DFT results

At the r2SCAN+rVV10 level, BaEr2Te4 (space group Pnma) shows a bulk/shear modulus ratio of 1.89, a longitudinal sound velocity of 3.41 km/s, a speed of sound (transverse waves) of 1.90 km/s, a mean acoustic wave velocity of 2.11 km/s, a Debye characteristic temperature of 193 K and a minimum phonon thermal conductivity of 0.38 W/mK.
At the r²SCAN level, Ca2PdZn3 (space group R-3m) shows a real relative permittivity (n² − k²) at 633 nm of -14 and an imaginary part of the dielectric function at 633 nm of 11.
At the r2SCAN+U+rVV10 shifted to the HSE06 gap level, Ag2Cl6Mn (space group R-3) shows a calculated E_onset − E_g of 0.25 eV, a photon energy at which the direct absorption coefficient reaches 10 μm⁻¹ of 1.77 eV, a coefficient of direct absorption for 589 nm light of 18 per μm and a photovoltaic efficiency limit of a 0.5 μm film from direct optical transitions of 24.5 %.
At the r²SCAN level, MoTi5Zn4 (space group P4/mmm) shows an average Bader volume of Ti of 11.8 Å3, an average Bader volume of Mo of 21.2 Å3 and an average Bader volume of Zn of 18.9 Å3.
At the HSE level, CrMo2Te6 (space group C2/m) shows a calculated band gap E_g of 0.00 eV.
According to r²SCAN, LaOSb (space group I4/mmm) has an elastic constant C11 of 141 GPa, an elastic constant C12 of 70.8 GPa, an elastic constant C13 of 39.9 GPa, an elastic constant C33 of 130 GPa, an elastic constant C44 of 18.8 GPa and an elastic constant C66 of 73.2 GPa.
At the r²SCAN level, CdIrO6Te (space group P-31c) shows a DOS effective mass m_d* of the conduction band of 2.4 m0, an effective density of states in the conduction band at 300 K of 9.1e+19 cm⁻³, a separation between the lowest conduction band and the next one of the same spin of 0.00 eV, an energy offset to the CBM of the other spin channel of 1.04 eV, a hole effective mass m_h* of 2.5 m0 and a hole DOS mass m_dh of 5.7 m0.
According to r2SCAN+rVV10, C11H7ClN4O (space group P-1) has a N 2p electron count per atom (filled states) of 3.3, a centroid of the occupied N 2p PDOS (E_VBM = 0) of -4.53 eV, a Cl 3p electron count per atom (filled states) of 5.0 and a centroid of the occupied Cl 3p PDOS (E_VBM = 0) of -3.59 eV.
According to r²SCAN, Na5CuO2S (space group P4/mmm) has a VB1–VB2 splitting of 0.00 eV.
At the r²SCAN level, Pd2RuSe2 (space group Ibam) shows an unscreened Drude plasma energy of 2.03 eV, a minimum unscreened ħω_p over polarizations of 1.74 eV, a ħω of the lowest plasmon of 20.82 eV, an absorptance averaged over the solar spectrum in the opaque limit of 46 %, a T_vis of a 10 nm film of 21 % and a hyperbolic bandwidth of 0.00 eV.
According to r²SCAN, MoN3Y (space group Cmcm) has a mean Bader effective charge Q_B of Y of 2.14 e, a mean Bader effective charge Q_B of Mo of 2.22 e and a mean Bader effective charge Q_B of N of -1.45 e.
According to r²SCAN, PaPtRbSe3 (space group Cmcm) has a r²SCAN bandgap excluding SOC of 0.48 eV.
According to r2SCAN+rVV10, STe (space group P1) has a nearest-neighbour spacing d(S–S) of 2.07 Å and a shortest Te–S distance of 2.46 Å.
At the r²SCAN level, Ag5La4Rh2 (space group P2/m) shows an average Bader volume of La of 22.9 Å3, an average Bader volume of Rh of 22.9 Å3 and an average Bader volume of Ag of 26.5 Å3.
According to r²SCAN, Al2CrMn (space group P4mm) has an elastic constant C11 of 143 GPa, an elastic constant C12 of 63.4 GPa, an elastic constant C13 of 67.5 GPa, an elastic constant C33 of 160 GPa, an elastic constant C44 of 119 GPa and an elastic constant C66 of 110 GPa.
At the HSE level, Cs3SbS4·H2O (space group P2_1/c) shows a calculated smallest direct gap of 3.46 eV, a calculated band gap with SOC of 3.45 eV and a calculated direct band gap with SOC of 3.46 eV.